Simulation summary

r2SCAN+rVV10//rev-vdW-DF2 run on F–Si bond scission of SiF* to F* + Si* over Mo(111) (remark: not checked against measurements) finished: reaction energy (each species adsorbed separately) = -0.52 eV
CCSD(T)//ωB97X-D3(BJ) run on gas-phase reaction e + RuF2 → RuF + F⁺ + 2e (remark: not checked against measurements) finished: thermochemical threshold energy at 0 K = 22.67 eV
HSE run on 4H-SiC in P63mc, O on C's site next to a vacancy of C, 4H polytype, charge +1, spin 1/2, on the hexagonal site of C and the quasi-cubic site of C, about Cs symmetry, nucleus: Si with 3 C at 1.87 to 1.91 Å and 1 Si at 2.62 Å, with the most spin, mean of 2 alike finished: net spin on the atom (in its Voronoi cell) = 0.229 electrons, net s spin on the atom (in its PAW sphere) = 0.025 electrons, net p spin on the atom (in its PAW sphere) = 0.088 electrons, net d spin on the atom (in its PAW sphere) = 0.006 electrons
PBEsol on HSE06 geometries run on alpha-quartz silica, As substitutional on Si (AsSi), charge 0, spin 1/2, about C2 symmetry, nucleus: As with 4 O at 1.74 to 1.82 Å, part of the defect and with the most spin (remark: this charge is never the stable one) finished: quadrupole coupling eQVzz/h of ⁷⁵As = -59.8 MHz, net spin on the atom (in its Voronoi cell) = 0.373 electrons
r2SCAN+rVV10 run on vacancy-compensated Ba-doped ZrO2 (monoclinic, P21/c) with 3.12% Ba on cation sites and 1.56% vacancies on O sites, epitaxial constraint: polar phase (001), biaxial strain +2%, orientation of lowest energy for this phase, 1 SQS, Zr31BaO63 finished: volume per cation site = 35.51 Å³, mean in-plane stress (positive if tensile) = -0.6 GPa
ωB97M-V/C-PCM//B3LYP-D4 run on aqueous cleavage of the Si-O bond of Si(CH3)(OCH3)(CH2OC(O)(C(CH3)(=CH2)))-OCH3 by OH⁻, plus 3 explicit H2O, etchant conc. 1 M, proceeding associatively (remark: this method missed its lab check; the change with temperature is unreliable) finished: log10 of the Eyring rate per bond in s⁻¹ (80 °C, 1 mol/L of etchant) = 2.9
r2SCAN+rVV10//rev-vdW-DF2 run on the reaction Ru(acac)2* → Ru(acac)* + acac* on Ru(10-15), acac: acetylacetonate (remark: this method puts whole depositions too far uphill) finished: reaction energy (each species adsorbed separately) = -0.59 eV
binary-encounter-Bethe (BEB) theory on Hartree-Fock orbitals with an ωB97M-V threshold run on gaseous BClBr2, name: dibromochloroborane (remark: not checked against measurements) finished: total electron-impact ionization cross section at 12 eV = 0.199 Å², total electron-impact ionization cross section at 15 eV = 1.74 Å², total electron-impact ionization cross section at 20 eV = 4.81 Å², total electron-impact ionization cross section at 30 eV = 8.73 Å², total electron-impact ionization cross section at 50 eV = 11.7 Å², total electron-impact ionization cross section at 70 eV = 12.0 Å²